First-principles data

* amorphous multicomponent oxide with In, Ga and Zn cations in a mole ratio of 2:1:2, O atom (bonded to 1 In and 2 Zn at 1.90 to 2.06 Å), defect-free, quenched sample 4: HSE06 on r2SCAN geometries (remark: such values missed their lab check; a learned potential made the glass) C_Q(¹⁷O) 4.09 MHz
* amorphous InGaZnO4 (cooled at 3 K/ps), O atom (bonded to 3 In and 1 Ga; 3.98 Å from the defect) at an O vacancy (charge +2; the missing O was bonded to 3 In; nearest metals In at 1.9 Å, In at 2.3 Å, In at 2.3 Å, Ga at 3.0 Å and Ga at 3.5 Å): LAK on r2SCAN geometries (remark: such values missed their lab check; a learned potential made the glass; the sign means little, as η is near 1) C_Q(¹⁷O) -1.82 MHz
* In2O3 in the amorphous state, O atom (bonded to 4 In; 2.53 Å from the defect) at interstitial H (charge +1; as a hydroxyl; nearest metals In at 2.7 Å, In at 2.7 Å, In at 2.7 Å, In at 2.8 Å and In at 2.9 Å): HSE06 on r2SCAN geometries (remark: such values missed their lab check; a learned potential made the glass) C_Q(¹⁷O) 2.24 MHz
* amorphous In-Zn oxide (In:Zn = 5:1), O atom (bonded to 3 In at 1.99 to 2.11 Å), defect-free, quenched sample 1: LAK on r2SCAN geometries (remark: such values missed their lab check; a learned potential made the glass) C_Q(¹⁷O) 4.26 MHz
* amorphous multicomponent oxide with In, Ga and Zn cations in a mole ratio of 4:2:3, O atom (bonded to 1 In and 2 Ga at 1.84 to 2.13 Å), defect-free, quenched sample 6: LAK on r2SCAN geometries (remark: such values missed their lab check; a learned potential made the glass) C_Q(¹⁷O) 5.56 MHz
* amorphous multicomponent oxide with In, Ga and Zn cations in a mole ratio of 1:1:4, O atom (bonded to 1 In, 1 Ga and 2 Zn at 1.87 to 2.23 Å), defect-free, quenched sample 3: r2SCAN with semicore states (remark: such values missed their lab check; a learned potential made the glass) C_Q(¹⁷O) 2.66 MHz
* amorphous multicomponent oxide with In, Ga and Zn cations in a mole ratio of 1:2:1, O atom (bonded to 3 In and 1 Ga; 3.90 Å from the defect) at interstitial H (charge -1; as a hydroxyl; nearest metals In at 2.5 Å, In at 2.6 Å, In at 2.6 Å, Ga at 2.9 Å and In at 3.0 Å): HSE06 on r2SCAN geometries (remark: such values missed their lab check; a learned potential made the glass; it may ionize in a larger cell; metals trap two of the electrons, and in HSE06 such forms are almost never as stable as charge +1; includes a lasting rearrangement of the glass) C_Q(¹⁷O) -1.26 MHz
* amorphous multicomponent oxide with In, Ga and Zn cations in a mole ratio of 4:1:1, O atom (neighbours Zn at 1.94 Å (which has 4 O), In at 2.09 Å (6 O), In at 2.11 Å (5 O); 2.63 Å from the defect) at interstitial H (charge -1; as H on metal; nearest metals In at 1.8 Å, In at 2.1 Å, Zn at 2.2 Å, Zn at 2.8 Å and Ga at 3.0 Å): r2SCAN (remark: such values missed their lab check; a learned potential made the glass; the structure isn't a minimum in HSE06; usually not the lowest form at this charge) C_Q(¹⁷O) 3.79 MHz, asymmetry ηQ of the quadrupole coupling tensor 0.64
* amorphous multicomponent oxide with In, Ga and Zn cations in a mole ratio of 1:3:2, O atom (bonded to 2 Ga and 2 Zn; 2.86 Å from the defect) at an O vacancy (charge 0; the missing O was bonded to 3 Ga; nearest metals Ga at 1.4 Å, Ga at 1.6 Å, Ga at 3.3 Å, Zn at 3.3 Å and Zn at 3.3 Å): r2SCAN (remark: such values missed their lab check; a learned potential made the glass) C_Q(¹⁷O) 2.98 MHz, asymmetry ηQ of the quadrupole coupling tensor 0.55
* amorphous multicomponent oxide with In, Ga and Zn cations in a mole ratio of 2:1:1, O atom (bonded to 4 In; 2.94 Å from the defect) at an O vacancy (charge 0; the missing O was bonded to 2 In and 2 Zn; nearest metals In at 1.3 Å, In at 1.8 Å, Zn at 2.3 Å, Zn at 2.7 Å and Ga at 3.5 Å): LAK on r2SCAN geometries (remark: such values missed their lab check; a learned potential made the glass; includes a lasting rearrangement of the glass) C_Q(¹⁷O) 2.06 MHz
* amorphous In-Ga-Zn oxide (In:Ga:Zn = 3:1:1), O atom (bonded to 2 In and 2 Zn at 2.01 to 2.15 Å), defect-free, quenched sample 2: HSE06 on r2SCAN geometries (remark: such values missed their lab check; a learned potential made the glass) C_Q(¹⁷O) 2.60 MHz
* amorphous multicomponent oxide with In, Ga and Zn cations in a mole ratio of 1:3:6, O atom (bonded to 1 In, 1 Ga and 2 Zn; 2.77 Å from the defect) at interstitial H (charge +1; as a hydroxyl; nearest metals Zn at 2.5 Å, In at 2.5 Å, Zn at 2.8 Å, In at 2.8 Å and Zn at 2.8 Å): HSE06 on r2SCAN geometries (remark: such values missed their lab check; a learned potential made the glass) C_Q(¹⁷O) 3.11 MHz
* amorphous multicomponent oxide with In, Ga and Zn cations in a mole ratio of 5:1:3, O atom (bonded to 4 In; 3.65 Å from the defect) at interstitial H (charge -1; as a hydroxyl; nearest metals Zn at 2.7 Å, In at 2.8 Å, In at 2.8 Å, In at 2.8 Å and Zn at 2.9 Å): r2SCAN (remark: such values missed their lab check; a learned potential made the glass; it may ionize in a larger cell; metals trap two of the electrons, and in HSE06 such forms are almost never as stable as charge +1; includes a lasting rearrangement of the glass) C_Q(¹⁷O) 2.09 MHz, asymmetry ηQ of the quadrupole coupling tensor 0.57
* amorphous multicomponent oxide with In, Ga and Zn cations in a mole ratio of 3:1:2, O atom (bonded to 4 In at 2.15 to 2.30 Å), defect-free, quenched sample 4: LAK on r2SCAN geometries (remark: such values missed their lab check; a learned potential made the glass) C_Q(¹⁷O) -1.56 MHz
* amorphous multicomponent oxide with In, Ga and Zn cations in a mole ratio of 1:4:1, O atom (neighbours Ga at 1.93 Å (which has 4 O), Zn at 1.97 Å (4 O), In at 2.24 Å (5 O), In at 2.25 Å (4 O); 2.79 Å from the defect) at an O vacancy (charge 0; the missing O was bonded to 1 In and 2 Ga; nearest metals In at 1.1 Å, Ga at 1.5 Å, Ga at 3.2 Å, Ga at 3.3 Å and Ga at 3.4 Å): HSE06 on r2SCAN geometries (remark: such values missed their lab check; a learned potential made the glass; includes a lasting rearrangement of the glass) C_Q(¹⁷O) -3.35 MHz, asymmetry ηQ of the quadrupole coupling tensor 0.80
* amorphous InGaO_x (In/Ga = 1/2), O atom (bonded to 2 In and 1 Ga; 3.79 Å from the defect) at interstitial H (charge -1; as H on metal; nearest metals In at 1.8 Å, In at 2.0 Å, Ga at 2.8 Å, In at 3.0 Å and In at 3.6 Å): LAK on r2SCAN geometries (remark: such values missed their lab check; a learned potential made the glass; usually not the lowest form at this charge; includes a lasting rearrangement of the glass) C_Q(¹⁷O) 4.79 MHz
* amorphous multicomponent oxide with In, Ga and Zn cations in a mole ratio of 2:1:3, O atom (bonded to 2 In and 1 Ga; 2.70 Å from the defect) at an O vacancy holding one H (charge +1; as H on metal; the missing O was bonded to 2 In and 2 Zn; nearest metals In at 1.9 Å, Zn at 1.9 Å, In at 2.4 Å, Zn at 2.4 Å and Zn at 3.7 Å): r2SCAN (remark: such values missed their lab check; a learned potential made the glass) C_Q(¹⁷O) 3.92 MHz, asymmetry ηQ of the quadrupole coupling tensor 0.30
* amorphous Ga2O3, O atom (bonded to 3 Ga; 2.81 Å from the defect) at an O vacancy (charge 0; the missing O was bonded to 3 Ga; nearest metals Ga at 1.6 Å, Ga at 1.6 Å, Ga at 3.0 Å, Ga at 3.1 Å and Ga at 3.8 Å): HSE06 on r2SCAN geometries (remark: such values missed their lab check; a learned potential made the glass) C_Q(¹⁷O) 6.14 MHz
* amorphous multicomponent oxide with In, Ga and Zn cations in a mole ratio of 2:2:1, O atom (bonded to 2 In, 1 Ga and 1 Zn; 3.01 Å from the defect) at interstitial H (charge -1; as H on metal; nearest metals In at 1.9 Å, In at 2.0 Å, Ga at 2.8 Å, Ga at 3.0 Å and In at 3.3 Å): HSE06 on r2SCAN geometries (remark: such values missed their lab check; a learned potential made the glass; usually not the lowest form at this charge) C_Q(¹⁷O) -1.86 MHz
* amorphous InGaO_x (In/Ga = 2/1), O atom (bonded to 3 In and 1 Ga; 3.76 Å from the defect) at an O vacancy (charge 0; the missing O was bonded to 4 In; nearest metals In at 1.9 Å, In at 2.1 Å, In at 2.2 Å, In at 2.6 Å and In at 3.6 Å): HSE06 on r2SCAN geometries (remark: such values missed their lab check; a learned potential made the glass; it may ionize in a larger cell) C_Q(¹⁷O) -2.17 MHz
* amorphous multicomponent oxide with In, Ga and Zn cations in a mole ratio of 3:2:1, O atom (bonded to 2 Ga and 1 Zn; 3.10 Å from the defect) at an O vacancy (charge +2; the missing O was bonded to 3 In and 1 Ga; nearest metals Ga at 2.1 Å, In at 2.3 Å, In at 2.4 Å, In at 2.8 Å and Zn at 2.9 Å): LAK on r2SCAN geometries (remark: such values missed their lab check; a learned potential made the glass; includes a lasting rearrangement of the glass) C_Q(¹⁷O) -3.48 MHz
* amorphous In-Ga-Zn oxide (In:Ga:Zn = 10:1:1), O atom (bonded to 3 In; 2.95 Å from the defect) at an O vacancy holding one H (charge +1; as H on metal; the missing O was bonded to 4 In; nearest metals In at 2.2 Å, In at 2.2 Å, In at 2.5 Å, In at 3.1 Å and Zn at 3.4 Å): LAK on r2SCAN geometries (remark: such values missed their lab check; a learned potential made the glass) C_Q(¹⁷O) 4.09 MHz
* amorphous In-Ga-Zn oxide (In:Ga:Zn = 1:1:2), O atom (bonded to 1 In, 1 Ga and 1 Zn; 3.39 Å from the defect) at interstitial H (charge +1; as a hydroxyl; nearest metals In at 2.5 Å, In at 2.6 Å, Zn at 2.7 Å, In at 2.8 Å and Zn at 2.8 Å): r2SCAN (remark: such values missed their lab check; a learned potential made the glass) C_Q(¹⁷O) 4.07 MHz, asymmetry ηQ of the quadrupole coupling tensor 0.63
* amorphous InZnO_x (In/Zn = 1/3), O atom (bonded to 1 In and 3 Zn; 3.76 Å from the defect) at an O vacancy (charge +2; the missing O was bonded to 3 In and 1 Zn; nearest metals In at 2.0 Å, In at 2.2 Å, In at 2.6 Å, Zn at 2.8 Å and Zn at 2.9 Å): r2SCAN (remark: such values missed their lab check; a learned potential made the glass; includes a lasting rearrangement of the glass) C_Q(¹⁷O) -2.81 MHz, asymmetry ηQ of the quadrupole coupling tensor 0.81